First-principles data

Cu3 O4 Ti1 (space group C2/m) / r²SCAN+U shifted to the HSE06 gap / refractive index at long wavelengths 2.47 / electronic permittivity 6.11 / refractive index at 589 nm 2.80 / birefringence at long wavelengths 0.276 / birefringence at 589 nm 0.426 / onset of direct absorption at 1 per μm 2.33 eV
Hf1 O4 Ti1 (space group P-1), Ti interstitial (Tiᵢ), in the growth limit that most favours this defect / r²SCAN with HSE06 band edges (remark: further charges may be stable) / formation energy with Fermi level at valence band top (charge +1) -1.25 eV
Ga1 Ir1 Ru1 Ta1 (space group I-4m2) / r²SCAN / field gradient Vzz (Ir) 11.7 ×10²¹ V/m² / field gradient's asymmetry (Ir) 0.00 / quadrupole coupling size (Ir) 230 MHz / highest NQR line (Ir) 115 MHz
LaMn3Ga4O12 (space group Im-3), at 300 K / r²SCAN+U / frequency below which heat is carried in 100 nm grains (50%) 91 cm-1 / frequency below which heat is carried in 100 nm grains (90%) 240 cm-1
La4CoSb (space group P21/m) / r²SCAN / quadrupole coupling size (Sb) 83.0 MHz / highest NQR line (Sb) 24.9 MHz
Sr8MgAu2 (space group C2/m) / r²SCAN / quadrupole coupling size (Au) 89.1 MHz / highest NQR line (Au) 46.1 MHz
Ga1 In1 O4 Zn1 (space group R3m), Mg atom occupying an In lattice site (Mg_In), in the growth limit that most favours this defect / r²SCAN with HSE06 band edges / formation energy with Fermi level at valence band top (charge +1) 2.05 eV
CoAuSb2 (space group P-3m1) / r²SCAN / quadrupole coupling size (Au) 249 MHz / highest NQR line (Au) 124 MHz
Cd1 Hg1 Te2 (space group I-42d) / r²SCAN+rVV10 / field gradient Vzz (Hg) 0.08 ×10²¹ V/m² / field gradient's asymmetry (Hg) 0.00 / quadrupole coupling size (Hg) 0.753 MHz / highest NQR line (Hg) 0.376 MHz
WS₂(0001) (P6₃/mmc)/GaPO₄(0001) (P3₁21) / r²SCAN+rVV10 with HSE06 band edges / valence offset (film less substrate) 2.55 eV / conduction offset (film less substrate) -2.66 eV
Ca3 N6 Pu2 Ti1 (space group Cm) / HSE / theoretical least direct gap 1.48 eV
Ir1 Ni2 Pt1 (space group R-3m) / r²SCAN + SOC / orbital moments (spins along c, Ni) 0.044 μB / orbital moments (spins along a, Ni) 0.014 μB / orbital moments (spins along a, Pt) 0.053 μB